| Crystal | Symmetry | Theory | Result |
|---|---|---|---|
| BaV2O5 | Pmmn | r2SCAN+U | elastic constant (C44) 35.3 GPa; elastic constant (C55) 55.2 GPa; elastic constant (C66) 76.0 GPa |
| NiPd6Al2 | Fmmm | r²SCAN | elastic constant (C11) 235 GPa; elastic constant (C12) 158 GPa; elastic constant (C13) 120 GPa; elastic constant (C22) 209 GPa; elastic constant (C23) 154 GPa; elastic constant (C33) 236 GPa |